Calculated properties

W3NbS7Se, sheet by r²SCAN (remark: doubtful) => work function Φ 5.77 eV
ordered GeS1.5Te0.5, two-dimensional structure, under an in-plane biaxial strain of -0.8% by HSE06 => work function Φ 5.19 eV
ordered Hf0.5Zr0.5STe, two-dimensional structure, uniaxially strained in-plane by +1%, normal to a shortest lattice vector by PBEsol => work function Φ 5.07 eV
ordered NbS1.5Te0.5, two-dimensional structure, +1.6% uniaxial strain along the shortest lattice vector by HSE06 (remark: doubtful) => work function Φ 6.02 eV
Re2MoS6, sheet by HSE06 (remark: doubtful: this k-mesh is coarse for a metal) => work function Φ 4.21 eV
americium oxychloride, two-dimensional structure by PBEsol (remark: doubtful) => work function Φ 5.15 eV
ordered MoSe0.75Te1.25, two-dimensional structure by r2SCAN+rVV10 (remark: doubtful) => work function Φ 5.19 eV
SnSeTe, two-dimensional structure, under an in-plane biaxial strain of +1% by LDA => work function Φ 5.48 eV
GeSeTe, sheet, +0.5% biaxial strain in its plane by HSE12s => work function Φ 5.51 eV
MoNbS4, two-dimensional structure by PBEsol => work function Φ 6.04 eV
WNI, sheet by PBEsol+SOC => work function Φ 3.43 eV
WNbTe4, two-dimensional structure, uniaxially strained in-plane by +2%, normal to a shortest lattice vector by r²SCAN => work function Φ 5.06 eV
TaS2, sheet, -1.2% uniaxial strain in its plane, at right angles to a shortest lattice vector by r²SCAN => work function Φ 6.05 eV
HfZrTaS6, sheet, +2.4% biaxial strain in its plane by r²SCAN => work function Φ 5.22 eV
ReWSeS3, two-dimensional structure, +2% uniaxial strain along the shortest lattice vector, other dimensions fixed by r²SCAN (remark: doubtful) => work function Φ 4.10 eV
NbSeTe, two-dimensional structure, using the MoSeTe cell parameters by rSCAN (remark: doubtful) => work function Φ 5.01 eV